Calculated properties

[evGW0@r²SCAN] Be2Hg2STe3 in Pmm2, -3% biaxial strain parallel to (001): calculated bandgap energy = 0.98 eV
[HSE06 hybrid DFT] K2Cu2SeTe in P-6m2: average volume per atom = 27.1 Å3/atom